Computed values

formula	space group	system	functional	remark	result
NaNd2OsO6(001) surface	#14	top layer a half-occupied layer of Nd, then O, O, O, NaOs, O, O, O, 2 Nd and O, from the bulk band edges	HSE	4f levels left out	IP 3.60 eV
gallium(III) phosphide	-	tin substituting for gallium (SnGa), at the defect's most favorable μ limit	r2SCAN with HSE06 band edges	further charges may be stable	defect formation energy of the +1 charge state for EF at the valence band edge -0.65 eV; defect formation energy of the -1 charge state for EF at the valence band edge 3.72 eV